Computed values

compound; space group; case; functional; result
Sc2Ge2Se5; -; 2D sheet, under an in-plane biaxial strain of +1%; LDA; "mean NN distance 2.675 Å; thickness d from the bottommost to the topmost atom 12.45 Å; distance from selenium to the closest atom in its first coordination shell 2.575 Å; distance from Se to its farthest first-shell neighbor 2.829 Å"
tetragonal double perovskite Sr2CdWO6; I4/m; at 10 GPa; PBE; volume per atom 13.2 A^3/atom